When Lu2CCl2 in R-3m is calculated with HSE06+D3(BJ), the volume is 19.7 Å³/atom. When Te4Ti3Zr3 in Amm2, no. 38 is calculated with BEEF-vdW, the volume is 24.8 Å³/atom. When BaCaMo2O8 in I-4, no. 82 is calculated with PET-OMAD-S (machine-learned potential), the volume is 14.6 Å³/atom. We ran MACE-MPA-0 (machine-learned potential) on C4TaTi3 in Pm-3m, no. 221 and found that its volume is 10.4 Å³/atom.